Computed values

1. trigonal Nb4Mn6NiBe (space group P-3m1), (01-13) facet, NSP calculation: GGA-PBEsol surface energy 3.25 J/m²
2. orthorhombic WO2 (space group Pmna): r2SCAN+U net moment 0.00 μB per atom